At the r2SCAN molecular dynamics level, the W PKA in WS2 (tungsten disulfide) (2H polytype, 6-fold S-coordinated, 150-atom supercell at 0 K, r2SCAN+rVV10 lattice constants, recoil along [1 -0.71 -0.29 -0.73], 24° from the nearest bond direction, impact parameter 1.0 Å to the S atom 2.2 Å ahead, single trajectory at a 18.8 eV recoil) shows a time of the highest potential energy of 184.2 fs, a distance of the struck atom from its site (at the highest potential energy) of 3.29 Å, a closest S-S approach in the cell of 2.21 Å, a closest S-W approach in the cell of 1.87 Å and a closest W-W approach in the cell of 2.36 Å.
At the r2SCAN molecular dynamics level, a recoiling Al atom in AlSb [F-43m] (bonded to 4 Sb, 144-atom cell at 0 K, kicked along [-1 -0.72 0.65], 11° from pointing at a bonded neighbour, on a line that passes 0.5 Å from the Sb atom 2.6 Å ahead, one trajectory after a recoil of 18.8 eV) shows a time of the highest potential energy of 12.7 fs, a distance of the struck atom from its site (at the highest potential energy) of 1.17 Å, a closest Al-Al approach in the cell of 2.17 Å, a closest Al-Sb approach in the cell of 1.62 Å and a closest Sb-Sb approach in the cell of 2.39 Å.
According to r2SCAN molecular dynamics, the F PKA in AlF3 (aluminium fluoride) (α-AlF3 structure, struck atom bonded to 2 Al, 176-atom cell, T = 0 K, recoil about 3° from the reverse of one bond vector, 29° off the nearest bond vector, 57° to the c axis, passing 0.8 Å from the F atom 5.0 Å ahead, one 39.1 eV recoil run) has a time of the highest potential energy of 59.5 fs, a distance of the struck atom from its site (at the highest potential energy) of 2.76 Å, a closest Al-Al approach in the cell of 2.67 Å, a closest Al-F approach in the cell of 1.16 Å and a closest F-F approach in the cell of 1.49 Å.
At the r2SCAN molecular dynamics level, the Hf PKA in HfO2 (hafnia) (monoclinic (baddeleyite), β = 99° with a < b < c, 7-coordinated by O, N = 192, T = 0 K, recoil roughly 3° off a bond, towards that neighbour, 3° from the direction to a bonded neighbour, 112° from the c axis, 0.2 Å miss distance from the O atom 2.0 Å ahead, one trajectory, recoil energy 51.4 eV) shows a time of the highest potential energy of 150.4 fs, a distance of the struck atom from its site (at the highest potential energy) of 3.18 Å, a closest Hf-Hf approach in the cell of 2.32 Å, a closest Hf-O approach in the cell of 1.52 Å and a closest O-O approach in the cell of 1.58 Å.
According to r2SCAN molecular dynamics, the S PKA in MoS2 (molybdenum disulphide) (2H polytype, 3-fold Mo-coordinated, 150-atom supercell at 0 K, r2SCAN+rVV10 lattice constants, recoil along [-1 0.04 0.96 0.42], 4° from the nearest bond direction, impact parameter 0.2 Å to the Mo atom 2.4 Å ahead, single trajectory at a 24.8 eV recoil) has a time of the highest potential energy of 111.7 fs, a distance of the struck atom from its site (at the highest potential energy) of 3.06 Å, a closest Mo-Mo approach in the cell of 2.48 Å, a closest Mo-S approach in the cell of 1.49 Å and a closest S-S approach in the cell of 1.81 Å.